- spinel ZnNi2O4, (111) biaxial strain, ε = +2%: CHGNet 0.3.0 (machine-learned potential) atomic volume 10.6 Å3/atom
- In2PSb in P-4m2: PBE (remark: doubtful) G_Hill 21.43 GPa, VRH Young's modulus 55.60 GPa, second-order elastic constant C11 74.34 GPa, second-order elastic constant C12 27.92 GPa, second-order elastic constant C13 34.70 GPa, second-order elastic constant C33 68.56 GPa
- Sc7Cl10 (heptascandium decachloride) in C2/m, -1.5% biaxial strain parallel to (001), zero out-of-plane strain: PBEsol density of electronic states g(E) within roughly 0.4 eV on either side of the Fermi level 0.552 states/eV per atom, total energy per atom referenced to zero strain 2.093 meV atom⁻¹, avg. in-plane stress (+ = tension) -0.973 GPa
- Sr5Fe2WO10 in I4/mmm: r²SCAN calculated Eg sampled on the k-grid (possibly larger than the full-zone gap, set to 0 when less than 0.1 eV) 0.00 eV
- PbSe2O5 (lead diselenite) in P2_1/c, under uniaxial strain of -1% in the [010] direction: PBEsol calculated VBM–CBM gap 2.95 eV
- rhombohedral germanium telluride: r²SCAN+rVV10 calculated minimum direct band gap 0.718 eV
- 4H-silicon carbide in P6_3mc: PBE+D3(BJ) calculated minimum direct band gap 3.343 eV [measured: SiC (cubic, F-43m): smallest direct gap = 6.0 eV (300 K)]
- LaAg in Pm-3m: PBEsol density of electronic states g(E) within roughly 0.2 eV on either side of the Fermi level 1.066 states/eV per atom, average electron speed at the Fermi level 4.653 10⁵ m/s, intraband plasma frequency ωp (isotropic average) 5.244 eV, direction-averaged resistivity scaling figure of merit (ρ0λ) 10.09 10⁻¹⁶ Ω m²
- β-Si3N4 in P63/m: GFN1-xTB (tight binding) calculated VBM–CBM gap 4.87 eV [measured: Si3N4 (amorphous): band gap = 5.0 eV (approximate value)]
- H2MnFeO4 in Pmc2_1, under uniaxial strain of -1.5% in the [010] direction: r²SCAN atomic volume 8.4 Å3/atom
- HgGeSeTe in P4/mmm: r²SCAN calculated VBM–CBM gap 0.00 eV
- GeSi2 in P3m1, -2.4% biaxial strain parallel to (11-20), zero out-of-plane strain: GFN1-xTB (tight binding) (remark: without LO-TO splitting) highest optical phonon frequency at Γ 480 1/cm